Calculated properties

## P/IrAl(110) (Al–Ir-terminated surface), 2.0 P atoms/nm², most stable site
r2SCAN+rVV10 on rescaled rev-vdW-DF2 geometries results
remark: the same calculation in rev-vdW-DF2 missed its lab check on pure metals
adsorption energy of P relative to gas-phase PH3 − 3/2 H2 (negative = exothermic): -1.09 eV

## one H2 molecule on free-standing graphene with a six-atom hole (one ring)
HSE06-D3(BJ) on r2SCAN+rVV10 geometries results
remark: r2SCAN+rVV10 missed its lab check on the few such cases measured; the molecule can also react with the sheet
adsorption energy E_ads in the physisorbed state (negative when bound): -0.056 eV

## one H2 molecule on free-standing monolayer h-BN with a single N vacancy, the relaxed defect's two sides differ, and one is called the upper
rev-vdW-DF2 on r2SCAN+rVV10 geometries results
remark: r2SCAN+rVV10 missed its lab check on the few such cases measured; the molecule can also react with the sheet
adsorption energy (in its physisorption well on the upper side, negative if bound): -0.064 eV

## hydrogen-terminated GaN(000-1) surface, reaction GaCH3(g) → GaCH3* (adsorption of a growth species), H on three top atoms in four, 1.05 nm² cell
RPBE//r2SCAN+rVV10 results
remark: not checked against measurements
adsorption energy E(surface + adsorbate) − E(surface) − E(free adsorbate): -0.45 eV

## AlCl3 adsorbed on hydroxylated monoclinic ZrO2(-111), with 4.5 bridging OH per nm², coverage 0.75 per nm², intact
RPBE-D3//r2SCAN+rVV10 results
remark: not checked against measurements; a bond of the surface opens
adsorption energy relative to ½ Al2Cl6: -2.44 eV

## atomic C on the Si-terminated Mo3Si(110) surface, 1.5 C atoms/nm², most stable site
RPBE on rescaled rev-vdW-DF2 geometries results
remark: the same calculation in rev-vdW-DF2 missed its lab check on pure metals
adsorption energy of carbon with respect to gaseous CH4 less 2 H2 (negative values are exothermic): 2.70 eV

## H-covered AlN(0001) with a 2×2 N-adatom reconstruction, reaction GaCl(g) → GaCl* (adsorption of a growth species), 1.00 nm² cell
ωB97M-V//r2SCAN+rVV10 results
remark: not checked against measurements; a bond of the slab itself opens
adsorption energy E(surface + adsorbate) − E(surface) − E(free adsorbate): -1.12 eV

## AlCl3 on TiN(111) with the next N layer replaced by a full layer of F, coverage 1.08 per nm², intact
rev-vdW-DF2 results
remark: not checked against measurements; an idealized termination; at best metastable, as a reacted form is lower in r2SCAN+rVV10
adsorption energy relative to ½ Al2Cl6: 0.06 eV

## trimethylaluminum (TMA) adsorbed on clean NiO(100), coverage 0.73 per nm², intact
RPBE-D3//r2SCAN+rVV10 results
remark: not checked against measurements; no Hubbard U
adsorption energy with respect to half a free trimethylaluminium dimer: -1.61 eV

## AlMe3 adsorbed on bare Si(111), with adatoms and rest atoms (2×2), coverage 0.65 per nm², intact
HSE06-D3//r2SCAN+rVV10 results
remark: the same calculation in r2SCAN+rVV10 missed its lab check; at best metastable, as a reacted form is lower in r2SCAN+rVV10
adsorption energy with respect to half a free trimethylaluminium dimer: -0.74 eV

## BH3 adsorbed on the clean, buckled-dimer Ge(100)-p(2×2) surface, coverage 0.78 per nm², intact
ωB97M-V//r2SCAN+rVV10 results
remark: the same calculation in r2SCAN+rVV10 missed its lab check
adsorption energy relative to ½ B2H6: -0.40 eV

## AlMe3 adsorbed on α-cristobalite SiO2(101) with 4.9 OCH3 per nm², coverage 0.61 per nm², intact
HSE06-D3//r2SCAN+rVV10 results
remark: not checked against measurements; at best metastable, as a reacted form is lower in r2SCAN+rVV10
adsorption energy with respect to half a free trimethylaluminium dimer: -0.47 eV

## BH3 on clean C54-TiSi2(001), coverage 0.64 per nm², intact
rev-vdW-DF2 results
remark: not checked against measurements; the slab relaxes otherwise than in r2SCAN+rVV10; may include a relaxation of the slab itself; the thin slab distorts; the surface is metastable, as it has a lower form; a bond of the surface opens
adsorption energy relative to ½ B2H6: -1.08 eV

## AlMe2Cl adsorbed on fluorinated anatase TiO2(101), with 5.2 terminal F and 5.2 bridging F per nm², coverage 0.86 per nm², intact
rev-vdW-DF2//r2SCAN+rVV10 results
remark: not checked against measurements; a bond of the surface opens
adsorption energy relative to half a free dimethylaluminium chloride molecule, [AlMe2Cl]2: 0.00 eV

## N(ads) on the Mo (111) facet, 1.9 N atoms/nm², most stable site
BEEF-vdW on rescaled rev-vdW-DF2 geometries results
remark: the same calculation in rev-vdW-DF2 missed its lab check on pure metals
adsorption energy of N relative to gas-phase NH3 − 3/2 H2 (negative = exothermic): -0.51 eV

## AlMe3 adsorbed on bare zinc-blende ZnS(110), coverage 0.82 per nm², intact
ωB97M-V//r2SCAN+rVV10 results
remark: the same calculation in r2SCAN+rVV10 missed its lab check
adsorption energy with respect to half a free trimethylaluminium dimer: -0.67 eV

## AlMe2Cl adsorbed on 4H-SiC(0001), with one OH on each top Si atom, coverage 1.02 per nm², intact
HSE06-D3//r2SCAN+rVV10 results
remark: not checked against measurements; an idealized termination
adsorption energy relative to half a free dimethylaluminium chloride molecule, [AlMe2Cl]2: -0.35 eV

## one Ne atom on free-standing monolayer h-BN with a single B vacancy
RPBE-D3(0) on r2SCAN+rVV10 geometries results
remark: r2SCAN+rVV10 missed its lab check on the few such cases measured
adsorption energy E_ads in the physisorbed state (negative when bound): -0.042 eV

## atomic H on the Al-terminated Al3Ta(110) surface, 1.4 H atoms/nm², most stable site
rev-vdW-DF2 results
remark: this method missed its lab check on pure metals
hydrogen adsorption energy E_ads referenced to gas-phase 1/2 H2 (negative values are exothermic): 0.04 eV

## Me2AlCl on bare Ru(0001), coverage 0.99 per nm², intact
r2SCAN+rVV10 results
remark: this method missed its lab check; at best metastable, as a reacted form is lower in r2SCAN+rVV10
adsorption energy relative to half a free dimethylaluminium chloride molecule, [AlMe2Cl]2: -1.55 eV

## P(ads) on the Al (111) facet, 2.0 P atoms/nm², most stable site
r2SCAN+rVV10 on rescaled rev-vdW-DF2 geometries results
remark: the same calculation in rev-vdW-DF2 missed its lab check on pure metals
adsorption energy of P relative to gas-phase PH3 − 3/2 H2 (negative = exothermic): -0.94 eV

## GaAs(001)-β2(2×4), clean, reaction GaCl(g) → GaCl* (adsorption of a growth species), 2.55 nm² cell
rev-vdW-DF2//r2SCAN+rVV10 results
remark: not checked against measurements
adsorption energy E(surface + adsorbate) − E(surface) − E(free adsorbate): -1.17 eV

## hydrogen-terminated (001) surface of GaP with 2×2 periodicity, reaction GaCH3(g) → GaCH3* (adsorption of a growth species), one H on each dimer, 1.18 nm² cell
rev-vdW-DF2//r2SCAN+rVV10 results
remark: not checked against measurements
adsorption energy (negative if bound): -0.79 eV

## F/NiSi(111) (Ni–Si-terminated surface), axes b < a < c, 1.3 F atoms/nm², most stable site
r2SCAN+rVV10 on rescaled rev-vdW-DF2 geometries results
remark: the same calculation in rev-vdW-DF2 missed its lab check on pure metals
adsorption energy (F taken from gaseous HF minus ½ H2, negative if exothermic): -2.01 eV

## clean GaSb(110), reaction GaCH3(g) → GaCH3* (adsorption of a growth species), 1.58 nm² cell
rev-vdW-DF2//r2SCAN+rVV10 results
remark: not checked against measurements
adsorption energy E(surface + adsorbate) − E(surface) − E(free adsorbate): -1.56 eV

## AlMe3 adsorbed on bare β-Mo2N(001), coverage 0.69 per nm², intact
rev-vdW-DF2 results
remark: the same calculation in r2SCAN+rVV10 missed its lab check; the surface is metastable, as it has a lower form
adsorption energy with respect to half a free trimethylaluminium dimer: -1.85 eV

## F/RhAl(110) (Al–Rh-terminated surface), 1.3 F atoms/nm², most stable site
RPBE on rescaled rev-vdW-DF2 geometries results
remark: the same calculation in rev-vdW-DF2 missed its lab check on pure metals; has an imaginary mode, so a lower structure may lie near
adsorption energy (F taken from gaseous HF minus ½ H2, negative if exothermic): -0.74 eV

## atomic Cl on the Rh(100) surface, 1.7 Cl atoms/nm², most stable site
RPBE on rescaled rev-vdW-DF2 geometries results
remark: the same calculation in rev-vdW-DF2 missed its lab check on pure metals
adsorption energy (Cl taken from gaseous HCl minus ½ H2, negative if exothermic): -0.97 eV

## F/CoAl(110) (Al–Co-terminated surface), 1.5 F atoms/nm², most stable site
r2SCAN+rVV10 on rescaled rev-vdW-DF2 geometries results
remark: the same calculation in rev-vdW-DF2 missed its lab check on pure metals; the slab may have a lower magnetic state
adsorption energy (F taken from gaseous HF minus ½ H2, negative if exothermic): -1.03 eV

## AlMe3 adsorbed on a free monolayer of WS2, coverage 0.72 per nm², intact
r2SCAN+rVV10 results
remark: not checked against measurements
adsorption energy with respect to half a free trimethylaluminium dimer: 0.03 eV

## C(ads) on the Ir (111) facet, 1.7 C atoms/nm², most stable site
RPBE on rescaled rev-vdW-DF2 geometries results
remark: the same calculation in rev-vdW-DF2 missed its lab check on pure metals
adsorption energy of carbon with respect to gaseous CH4 less 2 H2 (negative values are exothermic): 1.74 eV

## Cl/NiAl(110) (Al–Ni-terminated surface), 1.4 Cl atoms/nm², most stable site
RPBE on rescaled rev-vdW-DF2 geometries results
remark: the same calculation in rev-vdW-DF2 missed its lab check on pure metals
adsorption energy (Cl taken from gaseous HCl minus ½ H2, negative if exothermic): -0.65 eV